With r2SCAN, we obtain for F-doped ZnO (P63mc, 2.78% of O sites substituted, 1.2×10²¹ cm⁻³) (periodic array of neutral dopants, at the undoped r2SCAN lattice) (remark: not checked against measurements) a mean linear lattice strain if the cell were freed of 0.272 %, a lattice strain along c if the cell were freed of 0.336 %, a lattice strain perpendicular to c if the cell were freed of 0.239 %, a linear lattice strain per dopant density of 2.31 Å³ and a calculated change in the band gap from the dopants' lattice strain alone of -0.013 eV.

With transition-state theory on optB88-vdW//r2SCAN+rVV10, we obtain for the reaction [C2H3O2]* + Mo(NMe2)4 → NMe2* + [C2H3O2]Mo(NMe2)3 (Mo(NMe2)4 = tetrakis(dimethylamido)molybdenum) at a full inhibitor layer of acetic acid (bound by AcOH + OH* → C2H3O2* + H2O; 3.4 per nm²) on a-SiO2 with a surface OH coverage of 4.1 per nm² (1.45 nm² cell, gas at 10 Pa) (remark: not checked against measurements; an unconfirmed saddle; one patch of a glass that a learned potential made; the slab has a lower form; with estimated vibrations) a Arrhenius activation energy of the reaction from the adsorbed state (250 °C) of 0.64 eV, a log10 of the rate constant of the reaction from the adsorbed state in s⁻¹ (250 °C) of 6.9, a log10 of the reverse rate constant in s⁻¹ (250 °C) of 4.8 and a log10 of the reaction probability per collision (250 °C) of -6.3.

Calculations on Co migration by the vacancy mechanism in hcp Ru (space group P63/mmc) (path: the lowest for long-range travel, on Ru's site, paired with a vacancy of Ru) with RPBE yield a migration barrier of 1.89 eV.

Calculations on the reaction Mo(C6H6)2* + O* → Mo(cyclo[CCHCHCHCHCH])(C6H6)* + OH* on Mo(110) precovered with 4.6 O per nm² (1.75 nm² cell) with RPBE//rev-vdW-DF2 yield an activation barrier from the separately adsorbed reactants of 1.60 eV.

With HSE06 (partly with r2SCAN force constants) + T-matrix and Boltzmann transport, we obtain for the point defect O_Ge in germanium (charge -1, 1 unpaired electron, O relaxed off the site, like an interstitial beside a vacancy, no free-carrier scattering, 1e20 defects/cm³) (remark: the same calculation in r2SCAN missed its lab check on dopants that give free carriers; leaves out scattering by the defect's spin or reorientation; from a small supercell, whose images affect the defect strongly; rough, as an atom is too loosely held to be harmonic) a mean phonon-defect scattering rate from the mass change alone (0.5 THz) of 0.0062 ns⁻¹, a mean phonon-defect scattering rate from the mass change alone (1 THz) of 0.10 ns⁻¹, a mean phonon-defect scattering rate from the mass change alone (1.5 THz) of 0.57 ns⁻¹, a mean phonon-defect scattering rate from the mass change alone (2 THz) of 3.3 ns⁻¹, a mean phonon-defect scattering rate from the mass change alone (3 THz) of 23 ns⁻¹ and a mean phonon-defect scattering rate from the mass change alone (4 THz) of 40 ns⁻¹.

Calculations on wurtzite-structure Al0.67Sc0.33N with 8.33% of its cation sites occupied by Lu (stress-free, one quasi-random Al28Sc16Lu4N48 cell) with r2SCAN+rVV10 yield an effective coordination number of N of 3.7 and a mean bond length of N of 1.968 Å.

With rev-vdW-DF2//r2SCAN+rVV10, we obtain for GeCl4 on clean anatase TiO2(101) (coverage 0.86 per nm², reacted: split into GeCl3 (on O and Ti) and Cl (on Ti), 1 Ge-Cl bond opened) (remark: not checked against measurements; other products may be lower) a reactive adsorption energy from the gas (negative if exothermic) of -0.93 eV.

With PBEsol + Boltzmann transport with electron-phonon scattering, we obtain for LiRuGa2 (space group Fm-3m) (remark: the same calculation in r2SCAN missed its lab check) a phonon-limited resistivity at 295 K of 18.6 μΩ cm and an electron mean free path at 295 K, as ρλ over the phonon-limited resistivity of 4.64 nm.

Calculations on scission of surface-bound CC(O)O into surface-bound CO2 and a carbon adatom on Cu(111) with optB88-vdW//rev-vdW-DF2 (remark: not checked against measurements) yield a reaction energy (each species adsorbed separately) of 0.41 eV.

With scalar-relativistic PBE0, we obtain for an isolated pair of neutral Ti and Co atoms (lowest electronic state found, relative to the separate atoms) (remark: not checked against measurements) an interaction energy (0.5 Å apart) of 1063.9 eV, an interaction energy (0.6 Å apart) of 535.4 eV, an interaction energy (0.7 Å apart) of 283.7 eV, an interaction energy (0.8 Å apart) of 158.6 eV, an interaction energy (0.9 Å apart) of 91.55 eV and an interaction energy (1 Å apart) of 52.69 eV.

Calculations on N on Si's site in diamond cubic Si (space group Fd-3m) (neutral, 1 unpaired electron, N relaxed off the site) with PBEsol (remark: from a small supercell, whose images affect the defect strongly; sensitive to a small gap between the defect's levels) yield a stretching force constant between N and Si (the 3 nearest Si among the neighbors of N and of its starting site) of 7.8 eV/Å² and a stretching force constant between N and Si (the 4th nearest Si among the neighbors of N and of its starting site) of 0.3 eV/Å².

Calculations on a pair of neutral Fe and Xe atoms in vacuum (lowest electronic state found, relative to the separate atoms) with scalar-relativistic ωB97M-V (remark: not checked against measurements) yield an interaction energy (2.2 Å apart) of 1.880 eV, an interaction energy (2.4 Å apart) of 1.111 eV, an interaction energy (2.6 Å apart) of 0.744 eV, an interaction energy (2.8 Å apart) of 0.491 eV, an interaction energy (3 Å apart) of 0.308 eV and an interaction energy (3.25 Å apart) of 0.151 eV.